First-principles data

[r²SCAN] Ag3 Hf1 in P63/mmc, hexagonal, in the unit cell of HfPd3: mean nearest-neighbour (NN) spacing = 2.808 Å, average of the 12 shortest interatomic distances from the Ag site = 2.815 Å